Calculated properties

Compound  Space group  Functional  Result
C₉H₈MgN₂O₆  Cc  hybrid DFT (HSE06)  calculated band gap 4.51 eV
GaZnAu₂Ba  I4̄m2  DFT (r2SCAN)  colour CIELAB (L*) 84; colour CIELAB (a*) 2; colour CIELAB (b*) -1; colour CIELAB (C*) 2
PdCaAs  P6₃/mmc  DFT (r2SCAN)  permittivity at 633 nm (ε1) 4.7; permittivity at 633 nm (ε2) 9.6
Cr7TiO12  P1  r2SCAN+U  shear modulus 108 GPa; Young's modulus 280 GPa; Poisson ratio 0.30; density 5.09 g/cm³; hydrostatic bulk modulus 228 GPa; universal anisotropy index 0.29
Mg₄FrP₃  P4/mmm  r2SCAN+rVV10  mean Bader charge (Fr) 0.78 e; mean Bader charge (Mg) 1.60 e; mean Bader charge (P) -2.39 e
Ga₅Mo  P6₃22  DFT (r2SCAN)  interband ε2 (3 eV) 32; interband ε2 (5 eV) 13
VFeSe₂  P4̄m2  r2SCAN+rVV10  net moment 0.25 μB per atom
GaNi₆Y₁₂  Im3̄  DFT (r2SCAN)  volume 23.8 Å³ per atom
C₁₀H₁₆O₅  P2₁  r2SCAN+rVV10 shifted to the HSE06 gap  refractive index at long wavelengths 1.62; electronic permittivity 2.64; refractive index at 589 nm 1.64; birefringence at long wavelengths 0.054; birefringence at 589 nm 0.059; Abbe number 53
La8Ge3Te4S  R-3m  r2SCAN+rVV10  volume 31.7 Å³ per atom
Li₅VP₂O₈F₂  P2₁/c  r2SCAN+U  energy of formation -2.75 eV per atom
ZnCo₂Ge  P4/mmm  DFT (r2SCAN)  nearest neighbours (Co–Ge) 2.42 Å; nearest neighbours (Co–Zn) 2.53 Å
Cu₂SbF₈  C2/m  r2SCAN+U  states at the Fermi level per eV per atom of its element (Cu 3d) 0.71; states at the Fermi level per eV per atom of its element (Sb 5s) 0.015; states at the Fermi level per eV per atom of its element (Sb 5p) 0.003; states at the Fermi level per eV per atom of its element (F 2p) 0.030
Ca2NpVO6  P21/c  r2SCAN+U  nearest neighbours (V–O) 2.00 Å; nearest neighbours (Np–O) 2.08 Å; nearest neighbours (Ca–O) 2.34 Å
PaScLiSe₄  Imma  r2SCAN+rVV10  nearest neighbours (Li–Se) 2.59 Å; nearest neighbours (Sc–Se) 2.72 Å; nearest neighbours (Pa–Se) 2.84 Å
InPtYb  P6̄2m  DFT (r2SCAN)  width of hyperbolic range 0.00 eV; mean interband ε2 from 800 to 2500 nm 49